formula, space group, case, theory, remark, result, experiment
MgCu2-type lanthanum dialuminide, -, at 3 GPa, PBEsol, -, lattice parameter a 7.958 Å; crystallographic density Dx 5.084 g/cc; average nearest-neighbor distance 2.975 Å; shortest La nearest-neighbour distance 3.299 Å; maximum first-shell bond length around lanthanum 3.446 Å; relative volume change -3.821 %, "LaAl2 (C15 (Cu2Mg type), Fd-3m) at ambient pressure: a = 8.18 Å (diffraction); LaAl2 (Fd-3m) at ambient pressure: density 4.74 g/cm³ (X-ray density)"
S4 V1 W1, "P21/c, #14", at 5 GPa, PBE, -, lattice parameter a 5.841 Å; unit-cell edge length b 5.849 Å; cell length c 5.844 Å; crystallographic density Dx 6.043 g/cc; average nearest-neighbor distance 2.390 Å; average distance from the W site to its 6 nearest neighbors 2.398 Å, -
SiGe5N8, I-4, +0.75% biaxial strain in the (001) plane, PBEsol, -, lattice parameter a 6.848 Å; cell length c 6.684 Å; crystallographic density Dx 5.332 g/cc; average nearest-neighbor distance 1.817 Å; shortest Ge nearest-neighbour distance 1.845 Å; maximum first-shell bond length around germanium 1.877 Å, -
Ba2 Co1 Cu1 O6, "P-3m1, #164", -4.5% axial strain in the [0001] direction, PBEsol, -, lattice parameter a 5.670 Å; cell length c 4.594 Å; crystallographic density Dx 6.403 g/cc; average nearest-neighbor distance 2.060 Å; shortest Co nearest-neighbour distance 1.861 Å; maximum first-shell bond length around cobalt 1.861 Å, -
Ge1 O4 Sn1, "Cmmm, #65", +0.5% isotropic strain within the (001) plane, PBEsol, -, lattice parameter a 6.483 Å; unit-cell edge length b 6.595 Å; cell length c 3.050 Å; crystallographic density Dx 6.504 g/cc; average nearest-neighbor distance 1.934 Å; shortest O nearest-neighbour distance 1.893 Å, -
Hf1 O8 Ti2 Zr1, "P2, #3", -, PBEsol, -, lattice parameter a 5.468 Å; unit-cell edge length b 5.481 Å; cell length c 5.746 Å; crystallographic density Dx 5.390 g/cc; average nearest-neighbor distance 1.946 Å; angle between the a and c axes of the conventional cell 118.0 °, -
As4 Cs1 Fe4 Sr1, "C2/m, #12", -, PBEsol, doubtful, lattice parameter a 13.99 Å, -
Ag1 As1 Br1 Ni1, "R3m, #160", -, PBE, -, lattice parameter a 3.579 Å; cell length c 21.95 Å; crystallographic density Dx 6.575 g/cc; average nearest-neighbor distance 2.530 Å; shortest Ni nearest-neighbour distance 2.409 Å; maximum first-shell bond length around nickel 2.591 Å, -